{"formula": "Magnus's green salt (Pt(NH3)2Cl2)", "xc": "r²SCAN+rVV10", "cohesive energy with spin-orbit coupling [eV/atom]": 3.45}
{"formula": "Y3BiTe2", "sg": "#71", "xc": "r²SCAN+rVV10", "remark": "metallic, and in good metals electrons carry most of the heat", "bulk over shear modulus": 2.01, "longitudinal sound speed [km/s]": 4.00, "transverse sound speed [km/s]": 2.19, "mean sound speed [km/s]": 2.44, "Debye temperature [K]": 234, "minimum lattice thermal conductivity [W/(m K)]": 0.49}
{"formula": "CoTaWO6", "sg": "#102", "xc": "r2SCAN meta-GGA", "Curie Weiss temperature [K]": -80}
{"formula": "AlI3", "sg": "P21/c", "xc": "r²SCAN+rVV10", "calculated least direct gap [eV]": 3.47, "calculated band gap with spin-orbit coupling [eV]": 3.25}
{"formula": "BiTi4S8", "sg": "#216", "xc": "r2SCAN meta-GGA", "sizes of spin moments (with spin-orbit coupling, Ti) [μB]": 0.59, "net spin moment (with spin-orbit coupling) [μB per formula unit]": 2.98}
{"formula": "Y2NICl2", "sg": "C2/m", "xc": "HSE06 hybrid DFT", "calculated least direct gap [eV]": 2.89, "calculated band gap with spin-orbit coupling [eV]": 2.74, "calculated least direct gap with spin-orbit coupling [eV]": 2.77}
{"formula": "CaCoGa3", "sg": "#12", "xc": "r2SCAN meta-GGA", "elastic constant (C46) [GPa]": 5.7}
{"formula": "Rb3CdSn4", "sg": "#59", "xc": "r2SCAN meta-GGA", "electrons per atom (filled shells, Sn 5p)": 3.0, "band centre from the Fermi level (filled shells, Sn 5p) [eV]": -2.58}
{"formula": "Mo6Ga31", "sg": "#2", "xc": "r2SCAN meta-GGA", "volume [Å³ per atom]": 17.3}
{"formula": "SrAg2In2", "sg": "#62", "xc": "r2SCAN meta-GGA", "field gradient Vzz (Sr) [×10²¹ V/m²]": 1.08, "field gradient's asymmetry (Sr)": 0.43, "quadrupole coupling size (Sr) [MHz]": 7.94, "highest NQR line (Sr) [MHz]": 1.30}
{"formula": "Ba5GaAl5", "sg": "P-6m2", "xc": "r2SCAN meta-GGA", "volume [Å³ per atom]": 32.3}
{"formula": "Mn2Rh3Ge", "sg": "#65", "xc": "r2SCAN meta-GGA", "magnetisation [T]": 1.31, "spin polarisation at Fermi level [%]": 23}
{"formula": "Ta2C", "sg": "#62", "xc": "r2SCAN meta-GGA", "colour CIELAB (L*)": 77, "colour CIELAB (a*)": 1, "colour CIELAB (b*)": 3, "colour CIELAB (C*)": 3}
{"formula": "Yb2Te2S2O13", "sg": "#2", "xc": "r2SCAN meta-GGA", "electron density of states mass [m_e]": 20, "effective density of conduction states at 300 K [per cm³]": 2.2e+21, "distance to the next conduction band of its spin [eV]": 0.09, "hole mass [m_e]": 36, "hole density of states mass [m_e]": 16, "effective density of valence states at 300 K [per cm³]": 1.7e+21}
{"formula": "La2Pd4InSn", "sg": "P-3m1", "xc": "r2SCAN meta-GGA", "reflectance (450 nm) [%]": 36, "reflectance (550 nm) [%]": 31, "reflectance (633 nm) [%]": 47, "reflectance (650 nm) [%]": 53}
{"formula": "Pd3CuSb8", "sg": "#148", "xc": "r2SCAN meta-GGA", "remark": "metallic, and in good metals electrons carry most of the heat", "bulk over shear modulus": 2.51, "longitudinal sound speed [km/s]": 4.08, "transverse sound speed [km/s]": 2.08, "mean sound speed [km/s]": 2.33, "Debye temperature [K]": 244, "minimum lattice thermal conductivity [W/(m K)]": 0.57}
{"formula": "Ti5Sn4", "sg": "#193", "xc": "r2SCAN meta-GGA", "states at the Fermi level per eV per atom of its element (Ti 3d)": 0.73, "states at the Fermi level per eV per atom of its element (Sn 5s)": 0.008, "states at the Fermi level per eV per atom of its element (Sn 5p)": 0.098}
{"formula": "Li3Ni2SbO6", "sg": "#12", "xc": "r²SCAN+U shifted to the HSE06 gap", "onset of direct absorption at 1 per μm [eV]": 5.29, "calculated onset above band gap [eV]": 0.58, "onset of direct absorption at 10 per μm [eV]": 5.39, "direct absorption at 589 nm [per μm]": 0.00, "efficiency of an ideal solar cell 0.5 μm thick by direct absorption [%]": 0.0}
{"formula": "NaZnRhF6", "sg": "#163", "xc": "r2SCAN meta-GGA", "mean Bader basin volume (Na) [Å³]": 8.3, "mean Bader basin volume (Zn) [Å³]": 8.8, "mean Bader basin volume (Rh) [Å³]": 12.1, "mean Bader basin volume (F) [Å³]": 14.5}
{"formula": "C12OBr10", "sg": "#2", "xc": "r²SCAN+rVV10", "electrons per atom (filled shells, C 2p)": 2.5, "band centre from the valence band top (filled shells, C 2p) [eV]": -5.42, "electrons per atom (filled shells, O 2p)": 4.2, "band centre from the valence band top (filled shells, O 2p) [eV]": -5.49, "electrons per atom (filled shells, Br 4p)": 4.9, "band centre from the valence band top (filled shells, Br 4p) [eV]": -2.60}
{"formula": "Cu2Ag2Au5", "sg": "#12", "xc": "r2SCAN meta-GGA", "states at the Fermi level [per eV per atom]": 0.27}
{"formula": "MnCu4", "sg": "I4/m", "xc": "r2SCAN meta-GGA", "resistivity times mean free path along worst axis [×10⁻¹⁶ Ω m²]": 9.25, "spin polarisation of current [%]": 54}
{"formula": "Sc6GaSn2", "sg": "#189", "xc": "r2SCAN meta-GGA", "states at the Fermi level [per eV per atom]": 0.46}
{"formula": "EuZnAsF", "sg": "P4/nmm", "xc": "r2SCAN meta-GGA", "electron density of states mass [m_e]": 0.74, "effective density of conduction states at 300 K [per cm³]": 1.6e+19, "distance to the next conduction band of its spin [eV]": 0.45, "hole density of states mass [m_e]": 42, "effective density of valence states at 300 K [per cm³]": 6.7e+21, "distance to the next valence band of its spin [eV]": 0.00}
{"formula": "TlBa2(OH)7", "sg": "#15", "xc": "r2SCAN meta-GGA", "gap slope with pressure [meV/GPa]": 37.9, "calculated gap slope with log volume [eV]": -1.66, "calculated least direct gap slope with log volume [eV]": -1.78, "hydrostatic bulk modulus [GPa]": 43.8}
{"formula": "(ClF)(Cl2)2", "sg": "#8", "xc": "r²SCAN+rVV10", "hole mass (along b) [m_e]": 2.0, "hole mass (at 5° from the normal to the ab plane) [m_e]": 5.6, "hole mass (at 5° from a) [m_e]": 9.2}
{"formula": "NH4BH4", "sg": "#28", "xc": "r²SCAN+rVV10", "electron mass (along b) [m_e]": 0.51, "electron mass (along a) [m_e]": 0.54, "electron mass (along c) [m_e]": 0.62}
{"formula": "CaIr2Zn3", "sg": "Cmcm", "xc": "r2SCAN meta-GGA", "interband ε2 (3 eV)": 7.4, "interband ε2 (5 eV)": 8.0}
{"formula": "Li3Ce2ZrSe6", "sg": "#12", "xc": "r2SCAN meta-GGA", "nearest neighbours (Li–Se) [Å]": 2.73, "nearest neighbours (Zr–Se) [Å]": 2.74, "nearest neighbours (Ce–Se) [Å]": 2.94}
{"formula": "La2Ir5B2", "sg": "#166", "xc": "r2SCAN meta-GGA", "interband ε2 (0.5 eV)": 73, "interband ε2 (0.75 eV)": 54, "interband ε2 (1 eV)": 39, "interband ε2 (1.25 eV)": 36, "interband ε2 (1.5 eV)": 26, "interband ε2 (2 eV)": 23}
{"formula": "BaMg2As2", "sg": "#139", "xc": "r²SCAN+rVV10", "formation energy [eV per atom]": -1.12}
{"formula": "CaYAsSe", "sg": "#160", "xc": "r²SCAN+rVV10", "field gradient Vzz (Ca) [×10²¹ V/m²]": 0.00, "field gradient Vzz (Y) [×10²¹ V/m²]": 0.87, "field gradient's asymmetry (Y)": 0.00, "field gradient Vzz (As) [×10²¹ V/m²]": 1.59, "field gradient's asymmetry (As)": 0.00, "quadrupole coupling size (As) [MHz]": 11.9}